Simulation summary

DFT-PBEsol predicts that the band of the antisymmetric Si-Cl stretch of Cl bonded to Si (one mode per cell) at the reacting site after the step SiHCl3(g) → SiHCl2* + Cl* (at two bonded surface atoms (bare Ge and bare Ge)) on Si(110) with adsorbed H covering the rest of the surface (in-plane cell area of 1.3 nm²) (remark: the product may have lower forms) has a harmonic vibrational wavenumber ν̃ of 555 1/cm.